{"compound": "gaseous TeO2Br2", "system": "name: dibromodioxotellurium", "method": "G0W0@ωB97X-D3(BJ)//ωB97X-D3(BJ)", "binding energy of occupied level 1 (counted from the highest, with levels of like energy grouped) [eV]": 11.6}
{"compound": "gaseous ZnCl", "system": "name: zinc monochloride", "method": "G0W0@ωB97X-D3(BJ)//ωB97X-D3(BJ)", "remark": "not checked against measurements", "binding energy of occupied level 1 (counted from the highest, with levels of like energy grouped) [eV]": 8.9, "binding energy of occupied level 2 (counted from the highest, with levels of like energy grouped) [eV]": 11.3, "binding energy of occupied level 3 (counted from the highest, with levels of like energy grouped) [eV]": 12.5, "binding energy of occupied level 4 (counted from the highest, with levels of like energy grouped) [eV]": 13.1, "binding energy of occupied level 5 (counted from the highest, with levels of like energy grouped) [eV]": 18.2, "binding energy of occupied level 6 (counted from the highest, with levels of like energy grouped) [eV]": 24.1}
{"compound": "gaseous TiMe3", "system": "name: trimethyltitanium", "method": "G0W0@ωB97X-D3(BJ)//ωB97X-D3(BJ)", "remark": "not checked against measurements", "binding energy of occupied level 1 (counted from the highest, with levels of like energy grouped) [eV]": 7.7, "binding energy of occupied level 2 (counted from the highest, with levels of like energy grouped) [eV]": 9.4, "binding energy of occupied level 3 (counted from the highest, with levels of like energy grouped) [eV]": 10.3, "binding energy of occupied level 4 (counted from the highest, with levels of like energy grouped) [eV]": 10.3, "binding energy of occupied level 5 (counted from the highest, with levels of like energy grouped) [eV]": 13.4, "binding energy of occupied level 6 (counted from the highest, with levels of like energy grouped) [eV]": 13.7}
{"compound": "gaseous ReH3", "system": "name: rhenium trihydride", "method": "G0W0@ωB97X-D3(BJ)//ωB97X-D3(BJ)", "remark": "not checked against measurements; a ground state's spin is unsure", "binding energy of occupied level 1 (counted from the highest, with levels of like energy grouped) [eV]": 8.9, "binding energy of occupied level 2 (counted from the highest, with levels of like energy grouped) [eV]": 10.5, "binding energy of occupied level 3 (counted from the highest, with levels of like energy grouped) [eV]": 10.6, "binding energy of occupied level 4 (counted from the highest, with levels of like energy grouped) [eV]": 10.7, "binding energy of occupied level 5 (counted from the highest, with levels of like energy grouped) [eV]": 10.8, "binding energy of occupied level 6 (counted from the highest, with levels of like energy grouped) [eV]": 11.6}
{"compound": "gaseous WBr2", "system": "name: tungsten dibromide", "method": "G0W0@ωB97X-D3(BJ)//ωB97X-D3(BJ)", "remark": "not checked against measurements", "binding energy of occupied level 1 (counted from the highest, with levels of like energy grouped) [eV]": 8.0, "binding energy of occupied level 2 (counted from the highest, with levels of like energy grouped) [eV]": 9.2, "binding energy of occupied level 3 (counted from the highest, with levels of like energy grouped) [eV]": 9.3, "binding energy of occupied level 4 (counted from the highest, with levels of like energy grouped) [eV]": 11.1, "binding energy of occupied level 5 (counted from the highest, with levels of like energy grouped) [eV]": 11.2, "binding energy of occupied level 6 (counted from the highest, with levels of like energy grouped) [eV]": 11.4}
{"compound": "gaseous Ga(O)Me", "system": "name: methyloxogallium", "method": "G0W0@ωB97X-D3(BJ)//ωB97X-D3(BJ)", "binding energy of occupied level 1 (counted from the highest, with levels of like energy grouped) [eV]": 9.7}
{"compound": "gaseous SbH2(NCO)", "system": "name: dihydrido(isocyanato)antimony", "method": "G0W0@ωB97X-D3(BJ)//ωB97X-D3(BJ)", "binding energy of occupied level 1 (counted from the highest, with levels of like energy grouped) [eV]": 10.0}
{"compound": "gaseous Nb(NtBu)(NEt2)2", "system": "name: (tert-butylimido)bis(diethylamido)niobium", "method": "G0W0@ωB97X-D3(BJ)//ωB97X-D3(BJ)", "remark": "not checked against measurements", "binding energy of occupied level 1 (counted from the highest, with levels of like energy grouped) [eV]": 6.2, "binding energy of occupied level 2 (counted from the highest, with levels of like energy grouped) [eV]": 7.9, "binding energy of occupied level 3 (counted from the highest, with levels of like energy grouped) [eV]": 8.2, "binding energy of occupied level 4 (counted from the highest, with levels of like energy grouped) [eV]": 8.7, "binding energy of occupied level 5 (counted from the highest, with levels of like energy grouped) [eV]": 8.9, "binding energy of occupied level 6 (counted from the highest, with levels of like energy grouped) [eV]": 10.7}